Simulation summary

wurtzite Al0.67Sc0.33N(0001) capacitor with short-circuited Pt(111) electrodes, 8 cation planes thick, ordered alloy with zigzag chains of the rarer cation, fcc Pt strained to fit the film, abrupt single-domain model, polarized from bottom to top, with one added H atom in the layer of cation plane 2 from the bottom, one per 55 Å², neutral cell
functional: PBEsol with a finer k-mesh on r2SCAN+rVV10 geometries
remark: not checked against measurements
formation energy of the inserted hydrogen atom relative to H2 at 0 K, uncorrected: 0.18 eV